Computed values

Q: What does B3LYP-D4/C-PCM with no outer waters give for the aqueous [Sr(C₂H₃O₂)(H₂O)₈]⁺ ion (capped square antiprismatic, singlet, ligand bound by 1 carboxyl O; ligand, in any protonation state: acetate)?
A: The oxygen–hydrogen bond length for the most positive hydrogen is 0.970 angstrom, the zero-point vibrational energy is 627.2 kJ/mol and the coordination number of strontium is 9.

Q: What does B3LYP-D4/C-PCM with no outer waters give for aqueous [WO2(C3H2O4)(OH)(H2O)]⁻ (distorted octahedral, singlet, ligand bound by 2 carboxyl O; ligand, in any protonation state: malonate)?
A: The oxygen–hydrogen bond length for the most positive hydrogen is 0.971 angstrom, the zero-point vibrational energy is 258.5 kJ/mol and the coordination number of tungsten is 6.

Q: What does B3LYP-D4/C-PCM with no outer waters give for [Pt(OH)₃(H₂O)]⁻ in aqueous solution (square-planar geometry, singlet state)?
A: The oxygen–hydrogen bond length for the most positive hydrogen is 0.973 angstrom, the zero-point vibrational energy is 166.3 kJ/mol and the coordination number of platinum is 4.

Task: estimate the B3LYP-D4/C-PCM with no outer waters result for the [Ge(C₃H₂O₄)(OH)₄]²⁻ anion in water (trigonal bipyramidal, singlet, ligand bound by 1 carboxyl O; ligand, in any protonation state: malonate).
Answer: oxygen–hydrogen bond length for the most positive hydrogen 0.970 angstrom, zero-point vibrational energy 286.9 kJ/mol and coordination number of germanium 5

Task: estimate the B3LYP-D4/C-PCM with no outer waters result for [PdCl₂(H₂O)₂]⁰(aq) (square-planar geometry, singlet state).
Answer: oxygen–hydrogen bond length for the most positive hydrogen 0.974 angstrom, zero-point vibrational energy 137.7 kJ/mol and coordination number of palladium 4

Task: estimate the B3LYP-D4/C-PCM with no outer waters result for the aqueous [CeF₃(H₂O)₅]⁺ ion (snub disphenoid, spin singlet).
Answer: oxygen–hydrogen bond length for the most positive hydrogen 0.971 angstrom, zero-point vibrational energy 326.0 kJ/mol and coordination number of cerium 8

Task: estimate the B3LYP-D4/C-PCM with no outer waters result for [Hf(C₂H₄NO₂)(OH)₄]⁻ in aqueous solution (distorted octahedral, singlet, ligand bound by 1 amine N and 1 carboxyl O; ligand, in any protonation state: glycinate).
Answer: oxygen–hydrogen bond length for the most positive hydrogen 0.967 angstrom, zero-point vibrational energy 307.4 kJ/mol and coordination number of hafnium 6

Q: What does B3LYP-D4/C-PCM with no outer waters give for [Ga(C₂H₃N₃)₂(H₂O)₄]3+ in water (octahedral, singlet, ligand bound by 2 ring N, protonated at ring N ×2; ligand, in any protonation state: 1,2,4-triazole)?
A: The oxygen–hydrogen bond length for the most positive hydrogen is 0.974 angstrom, the zero-point vibrational energy is 592.5 kJ/mol and the coordination number of gallium is 6.

Task: estimate the B3LYP-D4/C-PCM with no outer waters result for CeCl(OH)(H₂O)₆²⁺ (aq) (snub disphenoid, spin singlet).
Answer: oxygen–hydrogen bond length for the most positive hydrogen 0.971 angstrom, zero-point vibrational energy 411.3 kJ/mol and coordination number of cerium 8

Task: estimate the B3LYP-D4/C-PCM with no outer waters result for aqueous [Ru(C6H5O7)(H2O)3] (octahedral, doublet, ligand bound by 1 alcohol O and 2 carboxyl O, protonated at carboxyl O; ligand, in any protonation state: citrate).
Answer: oxygen–hydrogen bond length for the most positive hydrogen 0.972 angstrom, zero-point vibrational energy 511.7 kJ/mol and coordination number of ruthenium 6

Q: What does B3LYP-D4/C-PCM with no outer waters give for the aqueous [CoCl(OH)(H₂O)₄]⁺ ion (octahedral coordination, spin singlet) (remark: a closed shell was kept, though an open one is lower; a species may have a lower form)?
A: The oxygen–hydrogen bond length for the most positive hydrogen is 0.974 angstrom, the zero-point vibrational energy is 310.0 kJ/mol and the coordination number of cobalt is 6.

Q: What does B3LYP-D4/C-PCM with no outer waters give for Ga(NO₂)(H₂O)₅²⁺ (aq) (octahedral, singlet, ligand bound by 1 O; ligand, in any protonation state: nitrite)?
A: The oxygen–hydrogen bond length for the most positive hydrogen is 0.974 angstrom, the zero-point vibrational energy is 359.9 kJ/mol and the coordination number of gallium is 6.

Q: What does B3LYP-D4/C-PCM with no outer waters give for the aqueous [Cu(C₆H₄N₃)(H₂O)₄]⁺ ion (square pyramidal, doublet, ligand bound by 1 ring N; ligand, in any protonation state: benzotriazole)?
A: The oxygen–hydrogen bond length for the most positive hydrogen is 0.972 angstrom, the zero-point vibrational energy is 512.9 kJ/mol and the coordination number of copper is 5.

Task: estimate the B3LYP-D4/C-PCM with no outer waters result for the aqueous [VO₂(C₃H₄O₄)(H₂O)₃]⁺ ion (distorted octahedral, singlet, ligand bound by 1 carboxyl O, protonated at carboxyl O ×2; ligand, in any protonation state: malonate).
Answer: oxygen–hydrogen bond length for the most positive hydrogen 0.973 angstrom, zero-point vibrational energy 419.7 kJ/mol and coordination number of vanadium 6

Q: What does B3LYP-D4/C-PCM with no outer waters give for Ni(C₃H₁₀N₂)(H₂O)₄²⁺ (aq) (octahedral, triplet, ligand bound by 2 amine N; ligand, in any protonation state: 1,3-diaminopropane)?
A: The oxygen–hydrogen bond length for the most positive hydrogen is 0.971 angstrom, the zero-point vibrational energy is 639.4 kJ/mol and the coordination number of nickel is 6.

Q: What does B3LYP-D4/C-PCM with no outer waters give for aqueous [Fe(CN)3(H2O)3]⁻ (octahedral, quintet, ligand bound by 3 C; ligand, in any protonation state: cyanide) (remark: a species may have a lower form)?
A: The oxygen–hydrogen bond length for the most positive hydrogen is 0.971 angstrom, the zero-point vibrational energy is 244.1 kJ/mol and the coordination number of iron is 6.

Task: estimate the B3LYP-D4/C-PCM with no outer waters result for Ru(C₂H₇NO)(H₂O)₄²⁺ (aq) (octahedral, singlet, ligand bound by 1 alcohol OH and 1 amine N, protonated at coordinated alcohol O; ligand, in any protonation state: ethanolamine).
Answer: oxygen–hydrogen bond length for the most positive hydrogen 0.971 angstrom, zero-point vibrational energy 535.2 kJ/mol and coordination number of ruthenium 6

Task: estimate the B3LYP-D4/C-PCM with no outer waters result for [Co(NH₃)₃(H₂O)₃]3+ in water (octahedral coordination, spin singlet) (remark: a species may have a lower form).
Answer: oxygen–hydrogen bond length for the most positive hydrogen 0.974 angstrom, zero-point vibrational energy 522.8 kJ/mol and coordination number of cobalt 6

Task: estimate the B3LYP-D4/C-PCM with no outer waters result for MoCl(H₂O)₅²⁺ (aq) (octahedral coordination, spin quartet).
Answer: oxygen–hydrogen bond length for the most positive hydrogen 0.974 angstrom, zero-point vibrational energy 331.3 kJ/mol and coordination number of molybdenum 6

Q: What does B3LYP-D4/C-PCM with no outer waters give for [Al(C₂O₄)₂(H₂O)₂]⁻ in aqueous solution (octahedral, singlet, ligand bound by 4 carboxyl O; ligand, in any protonation state: oxalate)?
A: The oxygen–hydrogen bond length for the most positive hydrogen is 0.972 angstrom, the zero-point vibrational energy is 276.7 kJ/mol and the coordination number of aluminum is 6.

Q: What does B3LYP-D4/C-PCM with no outer waters give for the aqueous [Ni(C₂H₇O₇P₂)(H₂O)₅]⁺ ion (octahedral, triplet, ligand bound by 1 phosphoryl O, protonated at alcohol O and phosphoryl O ×3; ligand, in any protonation state: 1-hydroxyethane-1,1-diphosphonate)?
A: The oxygen–hydrogen bond length for the most positive hydrogen is 0.974 angstrom, the zero-point vibrational energy is 643.1 kJ/mol and the coordination number of nickel is 6.

Q: What does B3LYP-D4/C-PCM with no outer waters give for [CrO₂Cl₂(H₂O)₂]⁰(aq) (dist. oct., spin mult. 1)?
A: The oxygen–hydrogen bond length for the most positive hydrogen is 0.972 angstrom, the zero-point vibrational energy is 155.2 kJ/mol and the coordination number of chromium is 6.

Task: estimate the B3LYP-D4/C-PCM with no outer waters result for the aqueous [Cu(CH₃O₃S)(H₂O)₅]⁺ ion (octahedral, doublet, ligand bound by 1 sulfuryl O; ligand, in any protonation state: methanesulfonate).
Answer: oxygen–hydrogen bond length for the most positive hydrogen 0.973 angstrom, zero-point vibrational energy 458.3 kJ/mol and coordination number of copper 6

Task: estimate the B3LYP-D4/C-PCM with no outer waters result for [Cu(H₂O)₆]3+ in water (octahedral, spin multiplicity 3).
Answer: oxygen–hydrogen bond length for the most positive hydrogen 0.977 angstrom, zero-point vibrational energy 401.8 kJ/mol, harmonic frequency of the symmetric copper–ligand stretching mode 407 1/cm and coordination number of copper 6